First-principles data

We ran DFT-HSE06 on interstitial oxygen near the interface between amorphous Al2O3 and the underlying amorphous InGaZnO4 (site in a-InGaZnO4 at 0.5 Å from interface no. 1, bound to 1 O in the +2 state and to 2 Ga plus 1 Zn in the -2 state) (remark: one site in one model; this method missed its lab check; includes rebonding) and found that its vertical defect level above the valence band edge of amorphous InGaZnO4, charge state +2 to +1 is 2.80 eV, its E(q = +1, geometry of q = +2) − E(q = +1, relaxed geometry) is 1.70 eV and its ΔQ (+2/+1) is 5.8 amu^½ Å. We ran DFT-HSE06 on V_O near the a-SiO2/a-InGaZnO4 interface, model 2 (3.2 Å from interface 1 in a-InGaZnO4, coordinated by 2 Ga and 1 Zn) (remark: one site in one model; a metastable level; the glass itself may hold the carrier; a nearby site is lower; a lower state of another sort isn't counted; not converged with the cell's size; a lower structure may be missing; this method missed its lab check; includes rebonding) and found that its vertical defect level above the valence band edge of amorphous InGaZnO4, charge state +1 to +2 is 0.92 eV, its E(q = +2, geometry of q = +1) − E(q = +2, relaxed geometry) is 1.55 eV and its ΔQ (+2/+1) is 27.9 amu^½ Å. When interstitial oxygen near the interface between amorphous HfO2 and the underlying amorphous InGaZnO4 (1.8 Å into the amorphous HfO2 from interface 1, bonded to 3 Hf at charge +2, bonded to 1 Ga + 2 Hf + 1 In at charge -2) is calculated with DFT-HSE06 (remark: one site in one model; a metastable level; the defect moves or rebonds away from this site; this method missed its lab check; includes rebonding), the vertical defect level above the valence band edge of amorphous InGaZnO4, charge state +1 to 0 is 2.55 eV, the E(q = 0, geometry of q = +1) − E(q = 0, relaxed geometry) is 1.43 eV and the ΔQ (+1/0) is 15.0 amu^½ Å.